[r2SCAN] tetragonal Ti2Ge (I4/mmm): bulk resistivity at room temperature = 49.9 μΩ-cm